First-principles data

Q: What does PBE0-D3(BJ) give for gaseous Ru(C6H6)(cod) (cod: 1,5-cyclooctadiene)?
A: The dipole moment is 2.04 D, the HOMO energy is -5.37 eV, the calculated HOMO-LUMO gap is 4.85 eV, the zero-point energy is 749.0 kJ/mol, the standard entropy at 298 K is 454 J/(mol K) and the harmonic wavenumber of the strongest infrared band is 2993 cm-1.

Q: What does rev-vdW-DF2 give for WCl4(ads) on W(110) (remark: this method missed its lab check on binding energies)?
A: The harmonic free energy of adsorption at 10 Pa (200 °C) is -3.96 eV, the harmonic free energy of adsorption at 10 Pa (300 °C) is -3.67 eV and the harmonic free energy of adsorption at 10 Pa (400 °C) is -3.37 eV.

Task: estimate the r²SCAN+rVV10 result for the removal of one surface atom as H2O(g) on initially bare monoclinic HfO2(-111), after adsorbing 1.5 HF per nm² (1.31 nm² cell) (remark: not checked against measurements; an upper bound).
Answer: removal energy (at the easiest site found, with any ligands taken from the surface) 2.42 eV

Task: estimate the DD-PBE0 on HSE06 geometries result for Hf incorporated on the Si sublattice (Hf(Si)) in beta-silicon nitride (P6_3/m) (charge -1, spin 1/2, about Cs symmetry, nucleus: Si with 4 N at 1.72 to 1.74 Å, 4.6 Å from the atom with the most spin).
Answer: net spin on the atom (in its Voronoi cell) 0.020 electrons

Q: What does DFT-r2SCAN give for a Zn atom (bonded to 4 O; 2.45 Å from the defect) at interstitial H (charge +1; as a hydroxyl; nearest metals Zn at 2.4 Å, Zn at 2.4 Å, In at 2.6 Å, Zn at 2.8 Å and Zn at 2.9 Å) in amorphous In-Ga-Zn oxide (In:Ga:Zn = 3:1:1) (remark: such values missed their lab check; a learned potential made the glass)?
A: The quadrupole coupling C_Q of ⁶⁷Zn is 24.8 MHz and the field-gradient asymmetry η is 0.35.

Q: What does r²SCAN+rVV10//rev-vdW-DF2 give for Al(CH3)2Cl* → Al(CH3)2* + Cl* on Al/Co-terminated CoAl(110) (remark: this method puts whole depositions too far uphill; the slab's lower magnetic state isn't used)?
A: The reaction energy (each species adsorbed separately) is -0.26 eV.

Q: What does DFT-r2SCAN give for an O atom (bonded to 1 In and 2 Ga; 2.47 Å from the defect) at interstitial H (charge +1; as a hydroxyl; nearest metals Ga at 2.4 Å, In at 2.6 Å, Ga at 2.9 Å, In at 3.0 Å and In at 3.2 Å) in amorphous In-Ga mixed oxide with a molar In-to-Ga ratio of 1:1 (remark: such values missed their lab check; a learned potential made the glass)?
A: The quadrupole coupling C_Q of ¹⁷O is 4.51 MHz and the field-gradient asymmetry η is 0.13.

Q: What does ωB97M-V/SMD//B3LYP-D4 give for Si–O scission by 2 HF(aq) in the Si(OSiH3)2F-OSiH3 cluster representing SiO2 (associative reaction path, 1 M etchant as a preformed complex, 3 added explicit waters) (remark: this method missed its lab check; the change with temperature is unreliable)?
A: The Gibbs energy barrier at 80 °C (largest rise from the reactants or any minimum reached first) is 69.8 kJ/mol and the log10 of the Eyring rate per bond in s⁻¹ (80 °C, 1 mol/L of preassociated etchant) is 2.5.

Q: What does RPBE//rev-vdW-DF2 give for the reaction SiI* + H* → HI* + Si* on Ru/Si-terminated CsCl-type RuSi(110)?
A: The activation barrier from the separately adsorbed reactants is 1.65 eV.

Q: What does a collision-limit estimate on ωB97M-V//PBE0-D3(BJ) give for the gas-phase reaction Al(OSiMe3)3 → Al(OSiMe3)2 + OSiMe3 (remark: not checked against measurements)?
A: The log10 of an upper bound on the high-pressure rate constant in s⁻¹ (200 °C) is -42.3, the log10 of an upper bound on the high-pressure rate constant in s⁻¹ (300 °C) is -31.3 and the log10 of an upper bound on the high-pressure rate constant in s⁻¹ (400 °C) is -23.5.

Task: estimate the optB88-vdW//rev-vdW-DF2 result for the splitting of surface-bound HF into adsorbed fluorine and hydrogen atoms on Si-terminated tetragonal WSi2(112) (remark: the same calculation in rev-vdW-DF2 missed its lab check).
Answer: activation barrier from the adsorbed reactant 0.38 eV and energy of the transition state relative to the gas-phase reactant 0.11 eV

Task: estimate the ωB97M-V//ωB97X-D3(BJ) result for the gas-phase dissociation GaBr3(NCMe) → GaBr3 + MeCN (NCMe: acetonitrile) (remark: not checked against measurements).
Answer: bond dissociation energy at 0 K 0.82 eV

Task: estimate the DFT (LDA) result for rutile-type TiO2 with 2 Te substituted for Ti per 8 formula units (single stress-free SQS cell, Cm, axes as in undistorted rutile, a ≤ b) (remark: the same calculation in r2SCAN+rVV10 missed its lab check; the cell is polar, so this may be a frozen ferroelectric's response; undoped rutile TiO2 comes out much too soft).
Answer: soft-mode frequency along a 57 cm-1, soft-mode frequency along b 57 cm-1, soft-mode frequency along c 57 cm-1, soft-mode share of the ionic permittivity along a 0.24, soft-mode share of the ionic permittivity along b 0.24 and soft-mode share of the ionic permittivity along c 0.18

Task: estimate the r²SCAN-D4//ωB97X-D3(BJ) result for the gas-phase dissociative ionization e⁻ + IrMeCl → IrCl⁺ + CH3 + 2 e⁻ (remark: not checked against measurements; a ground state's spin is unsure).
Answer: thermochemical threshold energy at 0 K 11.68 eV

Task: estimate the DFT-HSE06 result for Al incorporated on the Te sublattice (Al(Te)) in α-tellurium dioxide (P4_12_12) (remark: this charge state isn't settled).
Answer: distance from the Al atom to its nearest neighbour, O (charge -1) 1.73 Å, displacement of the Al atom from the lattice site (charge -1) 0.48 Å, distance from the Al atom to its nearest neighbour, O (charge -3) 1.76 Å and displacement of the Al atom from the lattice site (charge -3) 0.31 Å

Task: estimate the scalar-relativistic r²SCAN result for a neutral Ca atom interacting with a neutral Se atom in vacuum (lowest-energy state found, separate α and β spatial orbitals).
Answer: net number of unpaired spins (0.25 Å apart) 0.00, net number of unpaired spins (0.3 Å apart) 0.00, net number of unpaired spins (0.35 Å apart) 0.00, net number of unpaired spins (0.4 Å apart) 0.00, net number of unpaired spins (0.45 Å apart) 2 and net number of unpaired spins (0.5 Å apart) 2